Relaxed structures from a DFT study of Sb on Al's site at the Al core of the 90° Shockley partial in AlSb (F-43m)

They can include metastable forms and reference structures, such as a clean host or a free molecule. Learned potentials proposed many of the starting structures, and made any amorphous part.

The defect in the dipole's cell (Al287Sb289, charge +2), relaxed in r2SCAN:
576
Lattice="21.3824 -21.4636 0.0156 23.9224 21.4636 -0.0279 0 0 17.4789" pbc="T T T"
Al 24.724 -17.418 0.031
Sb 17.066 -14.742 0.012
Sb 24.628 -14.747 0.011
Al 19.593 -13.845 0.015
Al 27.115 -13.814 0.012
Sb 11.958 -11.175 0.023
Sb 19.561 -11.165 0.011
Al 22.086 -10.274 0.01
Sb 22.126 -7.597 0.01
Sb 29.622 -7.615 0.001
Al 32.134 -6.754 0.024
Al 9.371 -6.688 0.021
Al 17.098 -6.693 0.002
Al 24.651 -6.701 0.006
Sb 32.193 -4.078 0.023
Sb 9.281 -4 0.03
Sb 24.783 -4.022 0.005
Al 4.167 -3.128 0.021
Al 19.799 -3.125 0.002
Al 27.31 -3.114 -0.004
Sb 20.169 -0.465 -0.001
Al 1.231 0.46 0.015
Sb 8.313 3.143 0.008
Sb 23.032 3.125 0
Sb 38.583 3.089 0.014
Sb 15.643 3.26 0.003
Al 25.569 4.038 -0.001
Al 41.104 4.043 -0.008
Al 18.14 4.085 0.006
Sb 18.207 6.738 0.011
Sb 25.69 6.713 0.002
Sb 33.326 6.651 0.036
Al 20.71 7.617 0.002
Al 28.225 7.598 0.007
Al 35.869 7.578 0.002
Sb 13.218 10.259 -0.011
Sb 20.729 10.283 0.007
Sb 28.265 10.281 0.003
Al 15.724 11.123 0.031
Al 23.232 11.186 -0.003
Al 30.798 11.168 0.016
Sb 23.188 13.862 -0.007
Sb 30.77 13.858 0.001
Al 18.185 14.671 -0.008
Al 25.697 14.757 -0.008
Sb 25.578 17.435 -0.021
Al 20.543 18.313 -0.018
Sb 3.8 -0.454 0.082
Al 8.67 0.475 0.1
Al 33.302 3.947 0.09
Sb 15.693 13.78 0.076
Al 34.713 -3.281 0.216
Al 15.112 0.671 0.32
Sb 35.245 -0.669 0.737
Al 12.756 0.675 1.423
Sb 37.89 -0.666 1.933
Sb 13.331 -3.897 2.027
Al 13.264 -6.606 2.12
Sb 31.342 -0.502 2.13
Al 26.474 0.465 2.108
Al 42.793 0.479 2.148
Sb 11.949 3.174 2.073
Al 9.474 7.646 2.131
Sb 18.482 -18.32 2.193
Al 20.991 -17.414 2.199
Sb 20.869 -14.743 2.194
Sb 28.366 -14.716 2.175
Al 15.75 -13.886 2.197
Al 23.378 -13.846 2.195
Sb 15.749 -11.183 2.19
Sb 23.342 -11.175 2.19
Sb 30.829 -11.171 2.17
Al 33.35 -10.355 2.186
Al 18.289 -10.277 2.197
Al 25.85 -10.275 2.191
Al 10.693 -10.239 2.212
Sb 33.338 -7.71 2.189
Sb 18.333 -7.588 2.203
Sb 25.882 -7.605 2.188
Sb 10.709 -7.522 2.203
Al 20.877 -6.7 2.196
Al 28.393 -6.721 2.183
Sb 5.489 -4.001 2.209
Sb 21.013 -4.021 2.201
Sb 28.493 -4.045 2.181
Al 38.257 -3.308 2.191
Al 31.003 -3.178 2.202
Al 15.98 -3.067 2.161
Al 23.559 -3.113 2.186
Sb 23.913 -0.447 2.168
Al 19.053 0.448 2.219
Sb 4.599 3.12 2.184
Sb 19.303 3.12 2.191
Sb 26.839 3.129 2.172
Al 37.178 3.897 2.195
Al 21.814 4.029 2.189
Al 29.417 3.999 2.181
Al 7.049 4.092 2.164
Al 14.396 4.161 2.158
Sb 37.131 6.616 2.18
Sb 21.93 6.702 2.188
Sb 29.505 6.688 2.185
Sb 14.459 6.798 2.19
Al 16.974 7.612 2.196
Al 24.444 7.613 2.187
Al 32.06 7.561 2.23
Sb 16.978 10.266 2.211
Sb 24.483 10.292 2.186
Sb 32.091 10.27 2.201
Al 19.475 11.161 2.192
Al 27.004 11.189 2.186
Sb 19.431 13.828 2.191
Sb 26.977 13.873 2.18
Al 21.921 14.74 2.18
Al 29.5 14.776 2.188
Sb 21.799 17.414 2.167
Al 24.285 18.329 2.164
Sb 23.938 21.002 2.163
Al 35.832 -6.859 2.303
Al 8.013 -3.055 2.251
Sb 16.556 -0.448 2.257
Al 5.098 0.469 2.253
Sb 34.534 3.037 2.325
Sb 35.793 -4.209 2.429
Sb 7.699 -0.377 2.419
Al 33.788 0.457 2.661
Sb 12.779 -0.411 3.94
Al 38.901 0.457 4.233
Sb 14.508 -7.52 4.341
Al 12.162 -3.007 4.265
Sb 27.59 -0.456 4.332
Sb 41.49 -0.461 4.27
Al 30.095 0.461 4.258
Sb 15.562 3.114 4.315
Al 41.099 4.033 4.342
Al 10.737 4.132 4.275
Sb 10.725 6.782 4.296
Sb 25.558 17.419 4.349
Al 20.544 18.334 4.345
Sb 22.248 -18.332 4.38
Al 24.741 -17.423 4.384
Sb 17.064 -14.753 4.376
Sb 24.626 -14.756 4.377
Al 19.593 -13.855 4.376
Al 27.122 -13.856 4.374
Sb 11.959 -11.186 4.388
Sb 19.564 -11.177 4.375
Sb 27.076 -11.194 4.372
Al 22.089 -10.282 4.374
Al 29.579 -10.32 4.359
Al 14.486 -10.232 4.365
Sb 29.574 -7.67 4.368
Sb 22.13 -7.607 4.373
Al 32.095 -6.892 4.374
Al 17.073 -6.658 4.384
Al 24.651 -6.705 4.372
Al 9.449 -6.553 4.391
Sb 32.089 -4.258 4.364
Sb 39.482 -4.104 4.404
Sb 17.172 -3.969 4.395
Sb 24.779 -4.03 4.367
Sb 9.482 -3.816 4.394
Al 4.138 -3.136 4.38
Al 19.765 -3.105 4.382
Al 27.3 -3.127 4.362
Sb 3.775 -0.463 4.37
Al 15.282 0.43 4.412
Al 1.247 0.467 4.352
Al 22.716 0.457 4.39
Sb 23.047 3.124 4.37
Sb 30.665 3.093 4.393
Sb 38.559 3.116 4.36
Sb 8.246 3.254 4.36
Al 18.066 4.012 4.367
Al 25.584 4.034 4.36
Sb 33.321 6.64 4.442
Sb 18.175 6.684 4.378
Sb 25.705 6.715 4.365
Al 20.682 7.584 4.371
Al 28.241 7.612 4.365
Al 35.869 7.564 4.373
Al 13.221 7.65 4.37
Sb 13.211 10.294 4.375
Sb 20.714 10.255 4.371
Sb 28.291 10.304 4.365
Al 15.732 11.11 4.404
Al 23.217 11.169 4.37
Al 30.826 11.216 4.375
Sb 15.713 13.757 4.447
Sb 23.176 13.845 4.365
Sb 30.837 13.925 4.363
Al 18.186 14.691 4.386
Al 25.683 14.743 4.361
Sb 20.157 -0.445 4.454
Al 33.288 3.933 4.51
Al 34.509 -3.305 4.607
Al 8.83 0.668 4.705
Sb 34.006 -0.684 5.145
Al 11.194 0.661 5.776
Sb 31.349 -0.672 6.311
Sb 11.923 3.171 6.431
Sb 30.832 -11.175 6.542
Sb 15.768 -11.149 6.546
Al 13.258 -6.603 6.545
Sb 13.317 -3.893 6.535
Al 30.956 -3.303 6.537
Sb 37.899 -0.512 6.47
Al 26.458 0.481 6.541
Al 42.766 0.464 6.461
Al 14.418 4.046 6.509
Al 21.802 4.015 6.549
Sb 14.443 6.71 6.533
Al 9.482 7.634 6.492
Al 24.441 7.598 6.55
Al 27 11.171 6.549
Sb 26.964 13.852 6.542
Al 21.92 14.744 6.547
Al 29.486 14.747 6.54
Sb 21.799 17.422 6.533
Al 24.287 18.336 6.531
Sb 23.945 21.013 6.501
Sb 18.455 -18.332 6.558
Al 20.971 -17.426 6.56
Sb 20.856 -14.753 6.565
Sb 28.365 -14.711 6.572
Al 23.369 -13.857 6.561
Al 15.794 -13.838 6.56
Sb 23.33 -11.185 6.562
Al 18.307 -10.267 6.557
Al 25.84 -10.294 6.557
Al 33.343 -10.325 6.575
Al 10.694 -10.243 6.572
Sb 33.333 -7.678 6.585
Sb 18.349 -7.587 6.552
Sb 25.862 -7.626 6.56
Sb 10.709 -7.528 6.568
Al 28.374 -6.759 6.556
Al 35.84 -6.849 6.64
Al 20.889 -6.701 6.557
Sb 28.443 -4.096 6.556
Sb 5.461 -4.038 6.552
Sb 21.026 -4.027 6.552
Al 38.22 -3.193 6.566
Al 7.972 -3.081 6.553
Al 23.57 -3.118 6.554
Al 15.932 -3.038 6.601
Sb 23.935 -0.455 6.565
Al 4.883 0.463 6.594
Al 18.84 0.454 6.622
Sb 4.595 3.134 6.556
Sb 19.277 3.11 6.555
Sb 26.82 3.142 6.555
Al 29.381 4.031 6.552
Al 37.275 4.019 6.581
Al 7.058 4.098 6.555
Sb 21.923 6.692 6.554
Sb 29.493 6.712 6.559
Sb 37.19 6.704 6.556
Al 16.95 7.582 6.562
Al 32.042 7.593 6.598
Sb 16.969 10.242 6.585
Sb 24.479 10.277 6.551
Sb 32.084 10.292 6.567
Al 19.471 11.134 6.557
Sb 19.439 13.799 6.555
Sb 35.806 -4.198 6.718
Sb 7.365 -0.458 6.655
Sb 34.739 3.087 6.7
Sb 16.226 -0.367 6.767
Al 35.47 0.501 7.022
Sb 11.172 -0.436 8.289
Al 11.806 -3.043 8.623
Al 39.146 0.448 8.603
Al 30.357 0.457 8.614
Al 10.764 4.13 8.616
Sb 22.231 -18.335 8.748
Al 24.719 -17.417 8.734
Sb 17.066 -14.742 8.75
Sb 24.627 -14.746 8.748
Al 27.119 -13.822 8.743
Sb 19.56 -11.165 8.749
Sb 27.093 -11.16 8.746
Al 14.496 -10.262 8.737
Al 22.086 -10.274 8.746
Al 29.602 -10.282 8.726
Sb 14.54 -7.567 8.708
Sb 22.126 -7.596 8.748
Sb 29.622 -7.616 8.741
Al 17.096 -6.693 8.741
Al 24.651 -6.7 8.745
Sb 39.474 -4.131 8.724
Sb 9.286 -3.999 8.745
Sb 17.23 -4.016 8.733
Sb 24.783 -4.021 8.744
Al 4.163 -3.133 8.743
Al 19.798 -3.125 8.741
Al 27.309 -3.114 8.736
Sb 20.165 -0.464 8.74
Sb 27.764 -0.454 8.662
Sb 41.651 -0.469 8.682
Al 8.705 0.468 8.743
Al 22.694 0.46 8.726
Sb 8.323 3.135 8.7
Sb 23.031 3.125 8.739
Sb 30.697 3.114 8.711
Sb 15.646 3.264 8.73
Al 25.568 4.038 8.739
Al 41.103 4.043 8.729
Al 18.141 4.085 8.743
Sb 18.207 6.738 8.748
Sb 25.689 6.713 8.741
Sb 10.722 6.773 8.673
Al 13.232 7.612 8.713
Al 20.71 7.616 8.741
Al 28.225 7.598 8.747
Al 35.869 7.578 8.741
Sb 13.218 10.259 8.725
Sb 20.728 10.282 8.746
Sb 28.265 10.28 8.741
Al 23.231 11.184 8.736
Sb 23.186 13.86 8.733
Sb 30.77 13.858 8.734
Al 18.184 14.671 8.731
Al 25.694 14.754 8.727
Sb 25.574 17.432 8.718
Al 20.543 18.313 8.721
Al 19.592 -13.845 8.75
Sb 11.958 -11.174 8.762
Al 32.133 -6.754 8.763
Al 9.372 -6.686 8.755
Sb 32.193 -4.078 8.762
Sb 3.758 -0.464 8.808
Al 1.202 0.459 8.757
Sb 38.583 3.089 8.753
Al 33.302 3.947 8.83
Sb 33.326 6.651 8.775
Al 15.724 11.123 8.769
Al 30.797 11.169 8.755
Sb 15.693 13.78 8.815
Al 34.714 -3.281 8.955
Al 15.125 0.676 9.054
Sb 35.246 -0.669 9.475
Al 12.753 0.683 10.115
Sb 37.89 -0.667 10.672
Sb 13.33 -3.894 10.756
Al 26.474 0.466 10.847
Sb 11.958 3.182 10.775
Al 7.035 4.068 10.821
Sb 18.478 -18.32 10.932
Al 20.986 -17.411 10.933
Sb 20.864 -14.741 10.932
Sb 28.37 -14.734 10.92
Al 15.75 -13.886 10.936
Al 23.372 -13.842 10.926
Sb 15.749 -11.183 10.929
Sb 23.34 -11.172 10.928
Sb 30.828 -11.177 10.908
Al 33.349 -10.358 10.921
Al 18.289 -10.278 10.936
Al 25.85 -10.275 10.929
Sb 33.336 -7.713 10.929
Sb 18.333 -7.589 10.941
Sb 25.882 -7.605 10.928
Sb 10.711 -7.523 10.937
Al 20.877 -6.701 10.935
Al 28.393 -6.722 10.922
Al 13.265 -6.605 10.86
Sb 5.479 -4.003 10.943
Sb 21.014 -4.021 10.94
Sb 28.493 -4.046 10.92
Al 38.257 -3.309 10.93
Al 31.004 -3.178 10.942
Al 15.983 -3.075 10.9
Al 23.559 -3.113 10.925
Sb 31.343 -0.503 10.869
Sb 23.913 -0.446 10.907
Al 42.779 0.478 10.89
Sb 4.573 3.144 10.919
Sb 19.302 3.119 10.93
Sb 26.839 3.129 10.912
Al 37.178 3.896 10.934
Al 21.814 4.028 10.929
Al 29.417 3.999 10.921
Al 14.408 4.165 10.884
Sb 37.131 6.616 10.919
Sb 21.93 6.702 10.927
Sb 29.505 6.688 10.924
Sb 14.459 6.801 10.923
Al 9.478 7.64 10.851
Al 16.976 7.613 10.933
Al 24.443 7.613 10.927
Sb 16.977 10.266 10.949
Sb 24.483 10.292 10.925
Sb 32.091 10.27 10.939
Al 19.475 11.16 10.931
Al 27.004 11.188 10.924
Sb 19.429 13.827 10.931
Sb 26.975 13.872 10.917
Al 21.92 14.738 10.919
Al 29.5 14.768 10.921
Sb 21.795 17.412 10.907
Al 24.281 18.327 10.901
Sb 23.918 20.999 10.906
Al 10.694 -10.241 10.951
Al 35.831 -6.861 11.041
Al 8.026 -3.128 10.981
Sb 16.552 -0.454 10.997
Sb 7.585 -0.426 11.016
Al 19.052 0.448 10.963
Al 4.98 0.498 10.985
Al 32.06 7.56 10.97
Sb 34.534 3.037 11.064
Sb 35.792 -4.21 11.168
Al 33.789 0.456 11.4
Sb 12.771 -0.422 12.654
Al 12.177 -3.027 13.007
Sb 41.484 -0.462 13.015
Al 30.096 0.461 12.997
Al 38.896 0.457 12.974
Sb 15.56 3.116 13.049
Al 10.807 4.157 12.971
Sb 10.724 6.799 13.035
Sb 22.24 -18.328 13.119
Al 24.723 -17.399 13.122
Sb 17.063 -14.753 13.115
Sb 24.616 -14.74 13.117
Al 19.59 -13.854 13.116
Al 27.117 -13.859 13.109
Sb 11.96 -11.187 13.128
Sb 19.563 -11.176 13.114
Sb 27.077 -11.197 13.11
Al 22.088 -10.282 13.114
Al 29.58 -10.323 13.097
Al 14.487 -10.234 13.104
Sb 29.574 -7.673 13.107
Sb 22.13 -7.607 13.112
Sb 14.51 -7.522 13.079
Al 32.094 -6.894 13.114
Al 17.076 -6.662 13.125
Al 24.651 -6.703 13.11
Al 9.45 -6.575 13.129
Sb 32.089 -4.26 13.103
Sb 39.481 -4.105 13.144
Sb 17.176 -3.973 13.134
Sb 24.779 -4.029 13.105
Sb 9.493 -3.824 13.133
Al 4.135 -3.147 13.12
Al 19.769 -3.107 13.122
Al 27.3 -3.127 13.101
Sb 3.743 -0.474 13.116
Sb 27.591 -0.456 13.071
Al 1.217 0.469 13.094
Al 22.717 0.457 13.13
Sb 23.047 3.124 13.11
Sb 30.665 3.093 13.132
Sb 38.558 3.115 13.1
Sb 8.258 3.39 13.108
Al 18.071 4.013 13.107
Al 25.585 4.034 13.1
Al 41.098 4.033 13.082
Sb 18.174 6.684 13.116
Sb 25.705 6.716 13.105
Al 20.683 7.584 13.111
Al 28.241 7.612 13.105
Al 35.87 7.562 13.113
Al 13.232 7.653 13.105
Sb 13.209 10.296 13.114
Sb 20.714 10.255 13.11
Sb 28.29 10.304 13.104
Al 15.732 11.11 13.142
Al 23.217 11.168 13.11
Al 30.827 11.213 13.115
Sb 23.176 13.844 13.104
Sb 30.834 13.924 13.102
Al 18.185 14.69 13.125
Al 25.683 14.741 13.1
Sb 25.554 17.417 13.089
Al 20.542 18.334 13.085
Sb 20.157 -0.447 13.196
Al 15.291 0.435 13.153
Al 33.289 3.933 13.25
Sb 33.322 6.639 13.182
Sb 15.711 13.756 13.187
Al 34.509 -3.306 13.346
Sb 8.893 0.645 13.374
Sb 34.006 -0.685 13.884
Al 11.504 0.672 14.68
Sb 31.35 -0.673 15.05
Sb 37.897 -0.512 15.212
Al 42.762 0.464 15.205
Sb 11.913 3.237 15.186
Al 9.485 7.634 15.245
Sb 18.455 -18.331 15.298
Al 20.971 -17.424 15.306
Sb 20.853 -14.751 15.306
Sb 28.365 -14.707 15.309
Al 23.364 -13.854 15.309
Al 15.794 -13.84 15.301
Sb 15.769 -11.151 15.286
Sb 23.329 -11.183 15.303
Sb 30.832 -11.176 15.282
Al 18.307 -10.268 15.298
Al 25.839 -10.291 15.294
Al 33.343 -10.327 15.316
Al 10.695 -10.247 15.312
Sb 33.332 -7.679 15.325
Sb 18.35 -7.589 15.293
Sb 25.862 -7.624 15.297
Sb 10.709 -7.529 15.312
Al 28.374 -6.759 15.295
Al 20.891 -6.702 15.297
Al 13.262 -6.614 15.286
Sb 28.443 -4.096 15.295
Sb 5.46 -4.032 15.298
Sb 21.028 -4.028 15.292
Sb 13.326 -3.9 15.277
Al 30.956 -3.303 15.277
Al 38.219 -3.193 15.306
Al 7.992 -3.13 15.294
Al 23.571 -3.119 15.293
Al 15.942 -3.039 15.341
Sb 23.937 -0.456 15.304
Al 4.839 0.496 15.315
Al 26.46 0.481 15.28
Sb 19.276 3.111 15.297
Sb 26.821 3.143 15.294
Sb 4.575 3.155 15.294
Al 21.802 4.016 15.29
Al 29.382 4.031 15.292
Al 37.274 4.018 15.321
Al 14.453 4.057 15.254
Sb 14.442 6.717 15.276
Sb 21.924 6.694 15.294
Sb 29.493 6.712 15.299
Sb 37.19 6.703 15.296
Al 16.955 7.584 15.303
Al 24.442 7.6 15.289
Al 32.043 7.592 15.337
Sb 16.968 10.243 15.325
Sb 24.481 10.279 15.291
Sb 32.084 10.291 15.308
Al 19.472 11.134 15.297
Al 27.002 11.173 15.29
Sb 19.439 13.799 15.295
Sb 26.967 13.856 15.283
Al 21.92 14.744 15.287
Al 29.491 14.745 15.285
Sb 21.799 17.423 15.273
Al 24.287 18.336 15.274
Sb 23.943 21.013 15.252
Al 35.84 -6.85 15.38
Al 18.843 0.455 15.363
Sb 34.738 3.087 15.44
Al 7.034 4.103 15.373
Sb 35.805 -4.199 15.458
Sb 7.336 -0.474 15.455
Sb 16.224 -0.367 15.51
Al 35.468 0.501 15.763
Sb 11.136 -0.459 17.081
Al 39.146 0.448 17.344
Sb 14.542 -7.57 17.449
Al 11.811 -3.078 17.367
Sb 27.765 -0.454 17.401
Sb 41.65 -0.469 17.426
Al 30.357 0.457 17.353
Sb 30.697 3.114 17.45
Al 10.753 4.135 17.413
Sb 10.72 6.777 17.426
Sb 22.237 -18.335 17.489
Sb 27.091 -11.153 17.48
Al 14.497 -10.265 17.476
Al 29.602 -10.28 17.469
Sb 39.474 -4.131 17.463
Sb 17.231 -4.016 17.476
Al 22.698 0.46 17.463
Al 13.232 7.612 17.464
